Computed values

1. HfN (Fm-3m, no. 225), O interstitial defect (O(i)), ground-state configuration, O adjacent to 4 Hf and 4 N, O2 gas as the O reservoir: PBEsol on rescaled r²SCAN geometries (remark: not checked against measurements) solution energy E_sol excluding zero-point energy -0.33 eV, solution energy with zero-point vibrational energy (ZPVE) evaluated at the r2SCAN level -0.25 eV
2. interstitially incorporated Li in amorphous ZrO2, +1 charge state, Fermi level at the middle of the gap, averaged over supercells using the most stable site in each: DD-PBE0 on r²SCAN geometries (remark: not checked against measurements; a learned potential made the glass) solution energy relative to a free Li atom -4.48 eV
3. interstitially incorporated Pt in amorphous Ta36Si14N50, relaxation started from the biggest holes in the network, averaged over sites: RPBE on r²SCAN geometries (remark: not checked against measurements; a learned potential made the glass; the glass settled further at some sites) dissolution energy relative to bulk Pt 0.34 eV
4. BPSG oxide with atomic ratios B/Si = 3/14 and P/Si = 2/14 (simulation cell Si28B6P4O75), one Ne atom, lowest-energy site in one cell, centered 2.86 Å from the nearest atom of the pristine glass, shortest contact Ne–O 2.88 Å: r²SCAN on r²SCAN+rVV10 geometries (remark: not checked against measurements; the glass is a bond-switching model) binding energy of the dissolved species in the host (free gas as zero, negative if bound) -0.07 eV
5. Ta₄N₅ (No. 87), silver at the nitrogen position, lowest-energy inequivalent site, rich limits bounded by the elemental phases or spontaneous vacancy formation, competing compounds not considered: PBEsol on r²SCAN geometries (remark: not checked against measurements) E_sol(Ag), Ta-rich, μ_Ag = E_bulk(Ag) 2.63 eV, E_sol(Ag), N-rich, μ_Ag = E_bulk(Ag) 4.90 eV
6. added Na atom in organosilicate glass (SiCOH), methyl-to-silicon ratio 2:3, defect charge 0, energetically preferred site of each cell, arithmetic mean over cells: HSE06 on r²SCAN geometries (remark: not checked against measurements; the glass is a bond-switching model; charge or spin leaves the guest in some cells; an electronic state is unsure) solution energy relative to a free Na atom 0.14 eV
7. Ir (Fm-3m, no. 225), Si on a lattice site (Si(Ir)): RPBE on r²SCAN geometries (remark: not checked against measurements) dissolution energy of Si, referenced to bulk Si -0.46 eV
8. interstitially incorporated Cu in amorphous HfO2, +2 charge state, Fermi level at the middle of the gap, averaged over supercells using the most stable site in each: PBEsol on r²SCAN geometries (remark: not checked against measurements; a learned potential made the glass; the glass settled further in some cells) dissolution energy relative to bulk Cu 1.77 eV, solution energy relative to a free Cu atom -2.30 eV